Simulation summary

Q: What does PBEsol give for Ba₂Ti₂Se₃Te₃ (space group P-6m2)?
A: The enthalpy of formation is -1.30 eV/atom.